Simulation summary

crystal; symmetry; theory; result
SrPd₂Al₂; I4/mmm; DFT (r2SCAN); "spectral width of the hyperbolic regime 0.00 eV; mean interband ε″ (800–2500 nm) 39"
RbAgCu₂Cl₄; I222; r2SCAN+rVV10; "shear elastic modulus 6.8 GPa; Young's modulus E 18.2 GPa; ν 0.33; ρ_calc 3.85 g/cm³; hydrostatic bulk modulus 17.4 GPa; A^U 0.40"